Calculated properties

- wurtzite AlN in P63mc, Ge on Al's site next to Ge on Al's site, charge +1, spin 1/2, about Cs symmetry, nucleus: N with 3 Al at 1.90 to 1.91 Å and 1 Ge at 1.94 Å, 1.94 Å from the atom with the most spin, mean of 2 alike: r²SCAN on HSE06 geometries (remark: this charge is never the stable one) ¹⁴N nuclear quadrupole coupling constant 1.71 MHz, ∫(ρ↑ − ρ↓) dV over the atom's Voronoi cell 0.066 electrons